Computed values

m-hafnium(IV) oxide, nearest-neighbor In_Hf–Liᵢ pair / DFT-HSE06 (remark: some electrons of In_Hf–Li_i(-2) may be the host's own) / metastable (1-/2-) level relative to the valence band maximum: 5.43 eV / metastable (1-/2-) level's depth below the conduction band minimum: 0.25 eV